Simulation summary

When Co5Nb (Cmmm) is calculated with PBEsol+DMFT, the max. long-lived d moment (PM state) is 0.578 Bohr magnetons, the largest unscreened (instantaneous) d-shell local moment is 1.738 Bohr magnetons and the mass enhancement m*/m is 1.859.

We ran PBEsol on hexagonal CrSi2 (at 10 GPa) and found that its calculated lowest direct band-gap energy E_dir is 0.577 eV. Experimentally, CrSi2 (P6222) at ambient pressure has a smallest direct gap of 0.67 eV (optical absorption).

We ran BLYP on CuSi2Ta (P4/nmm) and found that its DOS within ~0.2 eV of E_F is 0.183 states/eV per atom.

We ran HSE06 on C4HfNbW2 (Pmm2) and found that its DOS within ~0.2 eV of E_F is 0.322 states/eV per atom.

We ran B3LYP on BiSb3SeTe5 (R3m) and found that its calculated lowest direct band-gap energy E_dir is 0.805 eV.

We ran HSE06 on As2Mg (I4122) (at 2 GPa) and found that its calculated lowest direct band-gap energy E_dir is 1.545 eV.

When S2SeZn3 (P63mc) is calculated with PBEsol, the minimum optical phonon frequency ω_min at the Γ point (imaginary modes negative) is 35.44 1/cm, the direction-averaged lattice contribution to the thermal conductivity at room temperature is 17.58 W/m-K, the 300 K lattice thermal conductivity (LTC) transverse to the c axis is 19.03 W/m-K, the c-axis lattice thermal conductivity at room temperature is 14.69 W/m-K and the Tr(κ_L)/3 at room temperature with zero isotopic mass variance is 18.50 W/m-K.

When GaLi2O4Rh (P2/m) is calculated with SevenNet-0 (machine-learned potential), the bulk modulus B_0 is 123 GPa.